| Compound | Symmetry | Theory | Result |
|---|---|---|---|
| SrBaCu₂As₂ | P3̄m1, No. 164 | DFT (r2SCAN) | c33 92.15 GPa; c44 37.18 GPa; polycrystalline Poisson's ratio ν (Hill average) 0.221; isotropic aggregate V_P 4.447 km/s; isotropic aggregate V_S 2.661 km/s; θ_D from the mean sound velocity 305.3 K |
| Sr₂AuO₂Cl | R3̄m, No. 166 | vdW-DF2 | c33 78.94 GPa; c44 12.71 GPa; polycrystalline Poisson's ratio ν (Hill average) 0.348; isotropic aggregate V_P 3.756 km/s; isotropic aggregate V_S 1.816 km/s; θ_D from the mean sound velocity 211.5 K |
| CaLa₂SnO | P4/mmm, No. 123 | DFT (PBEsol) | c33 104.4 GPa; c44 46.54 GPa; unscreened plasma energy averaged over polarisation directions 3.849 eV; basal-plane Drude plasma energy ħω_p 3.835 eV; Drude plasma frequency for light polarized along c 3.877 eV; (ρλ)_avg over directions 14.02 10⁻¹⁶ Ω m² |
| HfMo₂C₃ | P3̄m1, No. 164 | DFT (PBEsol) | c33 479.2 GPa; c44 164.5 GPa; unscreened plasma energy averaged over polarisation directions 4.873 eV; basal-plane Drude plasma energy ħω_p 5.082 eV; Drude plasma frequency for light polarized along c 4.424 eV; (ρλ)_avg over directions 9.421 10⁻¹⁶ Ω m² |
| CoNiGe₂Si₂ | R3̄m, No. 166 | DFT (PBEsol) | c33 246.6 GPa; c44 55.09 GPa; unscreened plasma energy averaged over polarisation directions 5.227 eV; basal-plane Drude plasma energy ħω_p 5.345 eV; Drude plasma frequency for light polarized along c 4.984 eV; (ρλ)_avg over directions 16.07 10⁻¹⁶ Ω m² |
| eta-Ti₃N₂ | - | DFT (PBEsol) | c33 423.3 GPa; c44 63.07 GPa; unscreened plasma energy averaged over polarisation directions 2.497 eV; basal-plane Drude plasma energy ħω_p 2.311 eV; Drude plasma frequency for light polarized along c 2.833 eV; (ρλ)_avg over directions 22.10 10⁻¹⁶ Ω m² |
| Mg2Y2CuAu3 | I4mm | DFT (PBEsol) | c33 126.0 GPa; c44 35.94 GPa; polycrystalline Poisson's ratio ν (Hill average) 0.331; isotropic aggregate V_P 3.691 km/s; isotropic aggregate V_S 1.853 km/s; θ_D from the mean sound velocity 230.1 K |
| Mg₅S₄Se | I4/mmm, No. 139 | DFT (PBEsol) | c33 147.8 GPa; c44 51.43 GPa; polycrystalline Poisson's ratio ν (Hill average) 0.218; isotropic aggregate V_P 6.914 km/s; isotropic aggregate V_S 4.151 km/s; θ_D from the mean sound velocity 522.2 K |
| CuLa₂N₂ | I4/mmm, No. 139 | DFT (PBEsol) | c33 248.6 GPa; c44 47.05 GPa; unscreened plasma energy averaged over polarisation directions 3.982 eV; basal-plane Drude plasma energy ħω_p 4.158 eV; Drude plasma frequency for light polarized along c 3.604 eV; (ρλ)_avg over directions 18.37 10⁻¹⁶ Ω m² |
| HfZr₃Hg₂ | P4mm, No. 99 | DFT (PBEsol) | c33 122.7 GPa; c44 83.95 GPa; polycrystalline Poisson's ratio ν (Hill average) 0.392; isotropic aggregate V_P 3.629 km/s; isotropic aggregate V_S 1.530 km/s; θ_D from the mean sound velocity 185.2 K |
| Mg₄IrAgSn₂ | P6̄m2, No. 187 | DFT (PBEsol) | c33 134.8 GPa; c44 31.52 GPa; polycrystalline Poisson's ratio ν (Hill average) 0.313; isotropic aggregate V_P 4.336 km/s; isotropic aggregate V_S 2.260 km/s; θ_D from the mean sound velocity 277.8 K |
| Hf₄AgN₂S | P6̄m2, No. 187 | DFT (PBEsol) | c33 294.6 GPa; c44 87.17 GPa; polycrystalline Poisson's ratio ν (Hill average) 0.294; isotropic aggregate V_P 4.889 km/s; isotropic aggregate V_S 2.643 km/s; θ_D from the mean sound velocity 357.4 K |
| BaPdSnSi₂ | I4mm, No. 107 | DFT (PBEsol) | c33 126.2 GPa; c44 47.02 GPa; unscreened plasma energy averaged over polarisation directions 5.034 eV; basal-plane Drude plasma energy ħω_p 5.534 eV; Drude plasma frequency for light polarized along c 3.844 eV; (ρλ)_avg over directions 15.73 10⁻¹⁶ Ω m² |
| Bi₂O₂BrI | P4mm, No. 99 | rev-vdW-DF2 | c33 27.78 GPa; c44 15.76 GPa; polycrystalline Poisson's ratio ν (Hill average) 0.241 |
| Sc₃MoRu₄ | P4/mmm, No. 123 | DFT (PBEsol) | c33 301.3 GPa; c44 75.66 GPa; polycrystalline Poisson's ratio ν (Hill average) 0.306; isotropic aggregate V_P 5.819 km/s; isotropic aggregate V_S 3.075 km/s; θ_D from the mean sound velocity 410.6 K |
| LaCuN | P4₂/mmc, No. 131 | DFT (PBEsol) | c33 158.8 GPa; c44 50.07 GPa; unscreened plasma energy averaged over polarisation directions 4.349 eV; basal-plane Drude plasma energy ħω_p 4.574 eV; Drude plasma frequency for light polarized along c 3.862 eV; (ρλ)_avg over directions 11.19 10⁻¹⁶ Ω m² |
| Pd2Ga2Ge | P-3m1 | DFT (PBEsol) | c33 215.1 GPa; c44 34.38 GPa; unscreened plasma energy averaged over polarisation directions 5.416 eV; basal-plane Drude plasma energy ħω_p 5.992 eV; Drude plasma frequency for light polarized along c 4.025 eV; (ρλ)_avg over directions 14.22 10⁻¹⁶ Ω m² |
| Hf₂Nb₂Zn | I4/mmm, No. 139 | DFT (PBEsol) | c33 174.3 GPa; c44 59.31 GPa; unscreened plasma energy averaged over polarisation directions 5.227 eV; basal-plane Drude plasma energy ħω_p 5.940 eV; Drude plasma frequency for light polarized along c 3.375 eV; (ρλ)_avg over directions 7.870 10⁻¹⁶ Ω m² |
| Ba₄SbAs | P4/mmm, No. 123 | HSE12 | c33 53.78 GPa; c44 8.63 GPa; polycrystalline Poisson's ratio ν (Hill average) 0.304; isotropic aggregate V_P 3.029 km/s; isotropic aggregate V_S 1.608 km/s; θ_D from the mean sound velocity 152.6 K |
| KScIn2Br6 | R3 | hybrid DFT (HSE06) | c33 11.41 GPa; c44 5.49 GPa; polycrystalline Poisson's ratio ν (Hill average) 0.378; isotropic aggregate V_P 2.134 km/s; isotropic aggregate V_S 0.944 km/s; θ_D from the mean sound velocity 94.92 K |
| GeSb₂Se₂Te₂ | R3̄m, No. 166 | DFT (PBEsol) | c33 85.44 GPa; c44 55.36 GPa; polycrystalline Poisson's ratio ν (Hill average) 0.251; isotropic aggregate V_P 3.931 km/s; isotropic aggregate V_S 2.267 km/s; θ_D from the mean sound velocity 251.9 K |
| In₂B₂AsSb₃ | P4̄m2, No. 115 | DFT (PBEsol) | c33 108.2 GPa; c44 35.90 GPa; polycrystalline Poisson's ratio ν (Hill average) 0.319; empirically estimated Vickers hardness 4.240 GPa; isotropic aggregate V_P 4.196 km/s; isotropic aggregate V_S 2.164 km/s |
| Hf₂Ti₂C | P3̄m1, No. 164 | DFT (PBEsol) | c33 210.0 GPa; c44 55.10 GPa; polycrystalline Poisson's ratio ν (Hill average) 0.261; isotropic aggregate V_P 4.907 km/s; isotropic aggregate V_S 2.790 km/s; θ_D from the mean sound velocity 362.1 K |
| YNiLiSi₂ | I4̄m2, No. 119 | hybrid DFT (HSE06) | c33 160.3 GPa; c44 82.84 GPa; polycrystalline Poisson's ratio ν (Hill average) 0.222; isotropic aggregate V_P 6.604 km/s; isotropic aggregate V_S 3.948 km/s; θ_D from the mean sound velocity 522.3 K |